Calculated properties

| compound | theory | nearest-neighbour distance to Cu at the preferred adsorption site [Å] | z$_{ad}$ − z$_{top}$(clean) at the lowest-energy site [Å] | net Bader charge at the lowest-energy adsorption site [e] | absolute Hirshfeld spin moment of the adatom at its most stable site [μB] |
|---|---|---|---|---|---|
| gallium adatom on copper (100) | r²SCAN+rVV10 | 2.42 | 1.63 | 0.22 | 0.00 |